First-principles data

[r2SCAN+rVV10] CsNdCdTe3 (space group Cmcm): shear modulus = 13.0 GPa, Young's modulus (Y) = 32.2 GPa, ν = 0.24, mass density = 5.58 g/cm³, bulk modulus of elasticity = 19.3 GPa, elastic anisotropy (universal index) = 1.4 [measured: density = 5.596 g/cm³ (orthorhombic, X-ray density)]